When BaMnS2 (space group Pnma) is calculated with r2SCAN+rVV10 shifted to the HSE06 gap, the refractive index at long wavelengths is 2.31, the electronic permittivity is 5.32, the refractive index at 589 nm is 2.44, the birefringence at long wavelengths is 0.047, the birefringence at 589 nm is 0.050 and the Abbe number is 13.
When Sr2RhSn8 (space group P4/mmm) is calculated with r²SCAN, the reflectance (450 nm) is 66 %, the reflectance (550 nm) is 72 %, the reflectance (633 nm) is 73 % and the reflectance (650 nm) is 73 %.